DFT results

Calculations on C₆H₆AgLiN₄ (P2₁/c) with r2SCAN + spin-orbit coupling yield a valence spin splitting of 0.00 meV, a valence spin splitting coefficient α of 0.00 eV Å, a conduction spin splitting of 0.00 meV and a conduction spin splitting coefficient α of 0.00 eV Å.

Calculations on Al₂S₃SeZn (P1) with r2SCAN shifted to the HSE06 gap yield a refractive index at 589 nm (at 42° from c) of 2.31, a refractive index at 589 nm (at 51° from c) of 2.32 and a refractive index at 589 nm (at 43° from b) of 2.33.

With r2SCAN+rVV10 shifted to the HSE06 gap, we obtain for AlGaSb₂ (R3m) a computed onset above band gap of 0.08 eV, an onset of direct absorption at 10 per μm of 2.35 eV, a direct absorption at 589 nm of 4.8 per μm and an efficiency of an ideal solar cell 0.5 μm thick by direct absorption of 28.3 %.

Calculations on Zr3Rh2Zn (P4/mmm) with r²SCAN yield a resistivity times mean free path along worst axis of 20.0 ×10⁻¹⁶ Ω m².